Simulation summary

Formula & Space group & Functional & Remark & Squared Drude plasma frequency (ħω_p)² along a [eV²] & Square of the intraband plasma energy along the c axis [eV²] \\
\hline
LaCu$_2$ & P6/mmm & r2SCAN with spin–orbit coupling & not checked against measurements & 31.6 & 19.1 \\